Simulation summary

crystal	symmetry	system	theory	surface energy [J/m2]
palladium pyrophosphate	C2/c, #15	(20-1) slab	DFT-r2SCAN	0.82
γ-dicalcium silicate	-	(001) slab	DFT-r2SCAN	1.20
LiZn2GaS4	I-42m	(102) surface	r²SCAN+rVV10	0.71
ScMoO2	C2/c, #15	(10-1) slab	r²SCAN+U+rVV10	1.14
MgTiN2	R32	(01-12) surface	DFT-r2SCAN	1.22
Ti3PtC	Imma	(101) surface	DFT-r2SCAN	2.42
Ba3MgTl	Pmc2_1, #26	(021) slab	r²SCAN+rVV10	0.50
Nd2O2(O2)	C2/m	(201) surface	DFT-r2SCAN	1.00
inverse perovskite Ti3AlN	-	(310) slab	DFT-r2SCAN	2.23
V5Si3B	P6_3/mcm, #193	(11-22) slab	DFT-r2SCAN	2.71
Ca3Cu3Ga8	Immm	(100) surface	DFT-r2SCAN	1.02
Tl3S4	R-3m, #166	(0001) slab	r²SCAN+rVV10	0.16